{"compound": "LiLaGe", "space_group": "Pnma", "method": "r2SCAN meta-GGA", "magnetic moment [μB/atom]": 0.00}